First-principles data

We ran HSE06 hybrid DFT on Al₂Cu₂NiPtTi₂ (P4̄m2) and found that its density of states within about 0.4 eV of the Fermi energy is 0.323 states/eV per atom.
When Sn3Si3N8 (Imm2) is calculated with GGA-PBEsol (remark: doubtful: two programs disagree under PBEsol), the E_form is -0.32 eV/atom.
We ran r2SCAN meta-GGA on NiTiSrAs₂ (I4̄m2) and found that its density of states within about 0.2 eV of the Fermi energy is 0.181 states/eV per atom.
We ran GGA-PBEsol on vanadium at the W position in orthorhombic tungsten monoboride (on 1 of 14 sublattice sites) and found that its energy of substitution is -1.30 eV.
We ran GGA-PBEsol on FeCo(110) surface (Pm3̄m) (film 7.9 angstroms in thickness) and found that its density of states within about 0.2 eV of the Fermi energy is 0.701 states/eV per atom, its near-EF spin polarization is -56.51 %, its maximum atom-resolved spin moment is 2.822 Bohr magnetons, its MAE (positive for easy axis) is 0.031 meV/atom, its areal magnetocrystalline anisotropy energy density of the film (easy axis positive) is 0.356 mJ/m² and its orbital moment m_orb of the most strongly magnetic element is 0.058 Bohr magnetons.
We ran r2SCAN meta-GGA on Ba2Mg6In (C2/m) (remark: doubtful) and found that its density of states within about 0.2 eV of the Fermi energy is 0.536 states/eV per atom.
When Ti₄CuFeSi₄ (Cm) is calculated with PET-OMat-S (machine-learned potential), the vt (polycrystal) is 3.790 km s⁻¹ and the Debye temperature from elastic constants is 520.0 K.
When CdLi₂SiTe₂Se₂ (C2) is calculated with GGA-PBEsol, the E_form is -0.64 eV/atom.